Calculated properties

CHOH on CO-precovered Rh(211) (9.4 CO/nm²), surface cell area 1.07 nm² by RPBE//rev-vdW-DF2 (remark: the same calculation in rev-vdW-DF2 missed its lab check on clean surfaces; an adsorbed state may be short-lived) → coverage-induced change in adsorption energy from the clean surface (positive if weaker) 0.97 eV